First-principles data

Task: estimate the HSE result for a complex of a substitutional Pt atom and a substitutional Sb atom in c-elemental silicon (charge 0, spin 1/2, about Cs symmetry, nucleus: Si with 1 Pt at 2.30 Å and 3 Si at 2.32 to 2.41 Å, 2.3 Å from the atom with the most spin, mean of 2 alike) (remark: rough, as it's sensitive to the k-mesh; the isotropic part lacks core polarization).
Answer: weakest principal silicon-29 hyperfine coupling -7.50 MHz, middle principal silicon-29 HFC value by magnitude -9.11 MHz and silicon-29 hyperfine interaction along the principal axis of strongest coupling -22.3 MHz